[DFT-HSE06] bixbyite In₂O₃ (Ia3̄), In-site Be, charge 0, spin 1/2, on the In site with 6 O at a mean 2.19 Å, about C1 symmetry, nucleus: In with 6 O at 2.14 to 2.28 Å, 2.25 Å from the atom with the most spin (remark: a lower, rearranged state exists): quadrupole coupling eQVzz/h of ¹¹⁵In = 176 MHz, field-gradient asymmetry η = 0.80, net spin on the atom (in its Voronoi cell) = -0.005 electrons, net s spin on the atom (in its PAW sphere) = -0.003 electrons, net p spin on the atom (in its PAW sphere) = -0.005 electrons
[PBEsol on HSE06 geometries] InGaZnO₄ (P2/m), defect pair of Zn-site Mg and In-site W, Ga and Zn ordered in rows, charge +2, spin 1/2, on the In site with 6 O at a mean 2.19 Å, about C1 symmetry, nucleus: In with 6 O at 2.13 to 2.29 Å, 3.35 Å from the atom with the most spin, mean of 2 alike (remark: sensitive to the k-mesh): quadrupole coupling eQVzz/h of ¹¹⁵In = 158 MHz, net spin on the atom (in its Voronoi cell) = 0.025 electrons
[r2SCAN on HSE06 geometries] GaN, defect pair of Ga-site Fe and Ga-site In, charge +1, spin 2, about Cs symmetry, nucleus: In with 4 N at 2.09 to 2.16 Å, part of the defect, 3.2 Å from the atom with the most spin: quadrupole coupling eQVzz/h of ¹¹⁵In = 133 MHz, net spin on the atom (in its Voronoi cell) = 0.005 electrons
[DD-PBE0 on HSE06 geometries] beta-Ga₂O₃, defect pair of Ga-site Be and Ga-site In, charge +1, spin 1, on the Ga site with 4 O at a mean 1.84 Å and the Ga site with 6 O at a mean 2.00 Å, about C1 symmetry, nucleus: In with 6 O at 2.06 to 2.26 Å, part of the defect, 2.26 Å from the atom with the most spin: quadrupole coupling eQVzz/h of ¹¹⁵In = 229 MHz, net spin on the atom (in its Voronoi cell) = -0.004 electrons